Compound & System & Theory & Remark & O 1s BE shift (initial state only) vs. mean O BE of the defect-free film [eV] & O 1s binding energy shift in the initial-state approximation, relative to the same atom without the defect [eV] \\
\hline
amorphous InGaZnO$_{4}$ & O atom (bonded to 2 In and 1 Ga; 3.08 Å from the defect) at interstitial H (charge +1; as a hydroxyl; nearest metals Ga at 2.5 Å, In at 2.6 Å, In at 2.8 Å, Zn at 2.8 Å and Ga at 2.8 Å) & r²SCAN & not checked against measurements; a learned potential made the glass; without the cell's charged background, about 0.2 eV higher per unit of positive charge; with the core hole its sign may differ & -0.14 & 0.39 \\